| formula | space group | case | method | remark | result |
|---|---|---|---|---|---|
| Al₆Lu₂Pd | P3̄m1 | - | optB88-vdW | - | density of electronic states g(E) within roughly 0.2 eV on either side of the Fermi level 0.450 states/eV per atom |
| BaLaAuO4 | I4mm | on the lattice of BaLaCuO4 | HSE06 | doubtful: it relaxed to a cell whose proportions differ from the given one's by over 8% | density of electronic states g(E) within roughly 0.2 eV on either side of the Fermi level 0.249 states/eV per atom |
| CrMo₃Ru₂ | R3̄m | (112̄0)-plane biaxial strain: +2.4% | r²SCAN+SOC | - | density of electronic states g(E) within roughly 0.2 eV on either side of the Fermi level 0.672 states/eV per atom; total energy per atom referenced to zero strain 22.95 meV atom⁻¹; average in-plane stress (tensile positive) 10.05 GPa |
| AlCuMo | Fmmm | - | LDA | - | density of electronic states g(E) within roughly 0.2 eV on either side of the Fermi level 0.510 states/eV per atom |
| Ru2Cu | I4/mmm | on the lattice of Ru2Pt | LDA | - | density of electronic states g(E) within roughly 0.2 eV on either side of the Fermi level 0.931 states/eV per atom; average Fermi velocity 4.681 10⁵ m/s |
| ordered GeS₁.₅Te₀.₅ | Pm | in the unit cell of Hf₂S₃Te | HSE06+D3(BJ) | - | density of electronic states g(E) within roughly 0.2 eV on either side of the Fermi level 0.176 states/eV per atom |
| AlFe₂Ge | Fm3̄m | - | mBEEF | - | density of electronic states g(E) within roughly 0.2 eV on either side of the Fermi level 0.660 states/eV per atom; average Fermi velocity 3.468 10⁵ m/s; maximum spin magnetic moment on a single atom 0.000 μ_B |
| AlIrRuTa | Pmmm | - | r2SCAN | - | density of electronic states g(E) within roughly 0.2 eV on either side of the Fermi level 0.441 states/eV per atom; average Fermi velocity 5.122 10⁵ m/s; Voigt–Reuss–Hill shear modulus 109.1 GPa; Hill-averaged Young's modulus 287.1 GPa; Hill-averaged Poisson ratio 0.315; polycrystalline longitudinal sound velocity 5.366 km/s |